We ran r2SCAN on Ca7N10 (C2/m, monoclinic) and found that its density is 2.92 g/cm³, its energy relative to the most stable decomposition products is 37 meV per atom, its cohesive energy is 4.37 eV atom⁻¹ and its total DOS at the Fermi energy is 0.30 per eV per atom.

We ran r2SCAN on CoRhO(PO4) (C2/c) and found that its calculated lowest direct bandgap is 0.68 eV.

When TlInF4 (Cmcm, orthorhombic) is calculated with HSE06, the calculated E_gap is 4.51 eV.

When alpha-PdCl2 (Pnnm) is calculated with r2SCAN+rVV10, the chain–chain binding energy E_bind is 134 meV/Å.

We ran HSE06 on AgCu3S2 (P2_1, monoclinic) and found that its calculated E_gap is 0.55 eV.

We ran PBEsol on La2BiAs (R-3m, rhombohedral) (compare: mixture) and found that its PBEsol equilibrium volume is 31.67 Å^3/atom and its energy of formation ΔE_f (GGA-PBEsol) is -1.281 eV atom⁻¹.

When Lu2O2Se (I4/mmm, tetragonal) is calculated with r2SCAN, the E_form is -3.29 eV atom⁻¹.

When YFe2O4 (R-3m, rhombohedral) is calculated with r2SCAN, the E_form is -2.36 eV atom⁻¹.

When IF3 (Pnma) is calculated with r2SCAN+rVV10, the mean atomic volume is 17.2 Å^3/atom.

When LiYTe2 (P-3m1, trigonal) is calculated with HSE06, the calculated E_gap is 1.58 eV.

When Mn5FeGa2 (P-4m2, tetragonal) is calculated with r2SCAN, the total magnetic moment per atom is 0.37 μB per atom.

We ran r2SCAN on ScHfC2 (P4/nmm, tetragonal) and found that its density is 8.15 g/cm³, its energy relative to the most stable decomposition products is 144 meV per atom, its cohesive energy is 7.10 eV atom⁻¹ and its total DOS at the Fermi energy is 0.45 per eV per atom.

We ran r2SCAN on Ba3La2Si3 (P6_3/mcm, hexagonal) and found that its density is 4.61 g/cm³, its cohesive energy is 3.93 eV atom⁻¹ and its total DOS at the Fermi energy is 0.17 per eV per atom.

We ran r2SCAN+U on SrCo3(P2O7)2 (P2_1/c, monoclinic) and found that its bulk elastic modulus is 98 GPa.

We ran r2SCAN+U on BeMnO2 (Pna21) and found that its mean atomic volume is 9.6 Å^3/atom.

When BaLa2O4 (Cc, monoclinic) is calculated with HSE06, the calculated E_gap is 5.16 eV.

When CrTaF7 (C2/c, monoclinic) is calculated with r2SCAN+U, the total magnetic moment per atom is 0.00 μB per atom.

We ran r2SCAN on CrMn3B2 (Fmm2, orthorhombic) and found that its total magnetic moment per atom is 0.21 μB per atom.

When Ti2SbTe2 (R-3m) is calculated with r2SCAN+rVV10, the density is 6.23 g/cm³, the energy relative to the most stable decomposition products is 78 meV per atom, the cohesive energy is 4.20 eV atom⁻¹ and the total DOS at the Fermi energy is 0.59 per eV per atom.

We ran r2SCAN+rVV10 on Na2Co2O5 (Ccc2, orthorhombic) and found that its mean atomic volume is 15.7 Å^3/atom.

We ran r2SCAN+rVV10 on ScIrS3 (Pnma, orthorhombic) and found that its mean atomic volume is 17.1 Å^3/atom.

We ran r2SCAN on greigite (Fe3S4) (Fd-3m) and found that its density is 4.05 g/cm³, its energy relative to the most stable decomposition products is -5 meV per atom, its cohesive energy is 4.23 eV atom⁻¹ and its total DOS at the Fermi energy is 0.63 per eV per atom. When it is measured, the density is 4.05 g/cm³ (greigite, spinel, approximate value).

When CsPt2S3 (R-3m, rhombohedral) is calculated with PBE, the total magnetic moment per atom is 0.00 μB per atom.

When (C4H8O2)(C2I2) (C2/m, monoclinic) is calculated with r2SCAN+D4, the density is 2.58 g/cm³ and the energy relative to the most stable decomposition products is 387 meV per atom.

We ran PBE on Gd6MgZnAl2 (Cmm2, orthorhombic) and found that its E_form is -0.23 eV atom⁻¹.

When RbMnBr3 (Pm-3m, cubic) (transition: Néel) is calculated with r2SCAN fit to orders, Monte Carlo, the Néel temperature from energy mapping is 141 K. In experiments on RbMnBr3 (CsNiCl3 type, P63/mmc), the Néel temperature is 8.8 K.

We ran HSE06 on MgIn2Se4 (R-3m) and found that its calculated E_gap is 1.27 eV.

We ran r2SCAN on MgP4 (P4_12_12, tetragonal) and found that its calculated E_gap is 1.67 eV.

We ran r2SCAN+U on VIBr (I4_1md, tetragonal) and found that its density is 4.71 g/cm³.

When CsSrInSe3 (Cmcm) is calculated with PBE, the calculated lowest direct bandgap is 1.26 eV.

When LuMn2SiC (Cmcm, orthorhombic) is calculated with r2SCAN, the total magnetic moment per atom is 0.00 μB per atom.

We ran r2SCAN on K4IrO5 (P-1) and found that its max. atomic moment is 1.08 μB, its volume magnetization μ_0M is 0.00 T and its magnetic energy difference ΔE = E_other − E_FM (lowest-energy other order) is -37 meV per magnetic atom.